{"formula": "monoclinic AgZnGaSe3", "sg": "#8", "case": "(010) surface, 10.0 Å slab", "xc": "r2SCAN+SOC", "conduction band minimum below the vacuum level [eV]": 4.05}
{"formula": "Pb2SnSTe2", "sg": "P-3m1", "case": "(11-20) surface, 4.4 Å film", "xc": "SG4", "conduction band minimum below the vacuum level [eV]": 3.24}
{"formula": "rhombohedral ordered InP0.75Sb0.25", "sg": "#160", "case": "(11-20) surface, 6.4 Å slab", "xc": "DFT (r2SCAN)", "conduction band minimum below the vacuum level [eV]": 4.45}
{"formula": "triclinic Mg2CuAs2O8", "sg": "#2", "case": "(001) surface, 12.4 Å slab", "xc": "DFT (r2SCAN)", "conduction band minimum below the vacuum level [eV]": 5.74}
{"formula": "orthorhombic La3ScO6", "sg": "#38", "case": "(010) surface, 9.3 Å slab", "xc": "hybrid DFT (HSE06)", "conduction band minimum below the vacuum level [eV]": 1.56}
{"formula": "trigonal Cs2PbF6", "sg": "#164", "case": "(11-20) surface, 9.6 Å slab", "xc": "DFT (PBEsol)", "conduction band minimum below the vacuum level [eV]": 4.79}
{"formula": "SnHg3Se4", "sg": "Pmn21", "case": "(010) surface, 15.0 Å film", "xc": "hybrid DFT (HSE06)", "conduction band minimum below the vacuum level [eV]": 3.63}
{"formula": "perovskite YGaO3", "case": "(100) surface, 5.5 Å slab", "xc": "HISS", "conduction band minimum below the vacuum level [eV]": 2.33}
{"formula": "orthorhombic Fr2Pd3Te4", "sg": "#69", "case": "(110) surface, 11.9 Å slab", "xc": "DFT (r2SCAN)", "conduction band minimum below the vacuum level [eV]": 3.22}
{"formula": "rhombohedral ordered BaS0.25Se0.75", "sg": "#166", "case": "(11-20) surface, 6.9 Å slab", "xc": "DFT (r2SCAN)", "conduction band minimum below the vacuum level [eV]": 2.16}
{"formula": "ScI3", "case": "sheet", "xc": "AM05", "conduction band minimum below the vacuum level [eV]": 3.85}
{"formula": "LaAt3", "case": "I_{At} center (2-fold site) in a sheet, on 1 of 24 sublattice sites", "xc": "SOGGA", "conduction band minimum below the vacuum level [eV]": 3.64}
{"formula": "CaSnO3", "case": "(110) film, thickness: approx. 12 Å, indexing: ordered cell, substitution: Pb for outermost Ca", "xc": "PBEsol+D3(BJ)", "conduction band minimum below the vacuum level [eV]": 3.84}
{"formula": "monoclinic ordered SnS1.5Se0.5", "sg": "#12", "case": "sheet, 1-layer", "xc": "DFT (LDA)", "conduction band minimum below the vacuum level [eV]": 5.36}
{"formula": "tetragonal MgCu2GeSe4", "sg": "#121", "case": "(100) surface, 8.6 Å slab", "xc": "hybrid DFT (HSE06)", "conduction band minimum below the vacuum level [eV]": 4.39}
{"formula": "monoclinic Al2O3", "sg": "#15", "case": "(010) surface, 5.7 Å slab", "xc": "DFT (PBEsol)", "conduction band minimum below the vacuum level [eV]": 3.70, "observed": "Al2O3 (phase not stated): electron affinity = 1.92 eV"}